Formula	Symmetry	Method	Result
YTlS2	R-3m	HSE06, on the structure from r2SCAN+rVV10	ion-clamped dielectric constant from the HSE06 hybrid functional 6.35
LiCu3UO8	P3m1	r²SCAN	magnetic moment per atom 0.00 Bohr magnetons per atom
BaHf(BO3)2	R-3c	HSE06	calculated minimum direct energy gap 6.60 eV
TlLuSe2	R-3m	DD-RSH-CAM with spin-orbit coupling	offset of the lowest direct gap above the band gap calculated with DD-RSH-CAM 1.11 eV
Sn2PI	R-3m	r²SCAN	calculated energy gap 0.00 eV
Cd3La2As4	P3m1	r²SCAN	volume 27.2 A^3/atom
RuGdC2	Cmcm	r²SCAN	volume 13.2 A^3/atom
MgScSi	P-62m	r²SCAN	bulk modulus K 78 GPa